Q: What does r2SCAN give for AlB4O6N [P63mc]?
A: The r2SCAN high-frequency relative permittivity is 3.00.

Task: estimate the r²SCAN+rVV10 result for In2AlClF4 [P4/mmm].
Answer: heat of formation -2.6 eV per atom